[DFT-PBEsol] AlSb, lanthanum substitutional on aluminum (La_Al), neutral charge state, relaxed off-site La, interstitial-vacancy-like configuration: smallest eigenvalue of the on-site force-constant matrix of La = 2.4 eV/Å², on-site force constant of La along the intermediate principal axis = 9.0 eV/Å², on-site spring constant k_max of lanthanum in the direction of greatest stiffness = 9.0 eV/Å²